{"compound": "4H-SiC", "system": "Mo_{Si}, 4H, Q = 0, total spin 1, on Si_k, approximately C_3v site symmetry", "method": "HSE06 hybrid DFT", "net unpaired spin on all carbon atoms combined [electrons]": 0.19, "net unpaired spin on all molybdenum atoms combined [electrons]": 1.57, "net unpaired spin on all silicon atoms combined [electrons]": 0.24}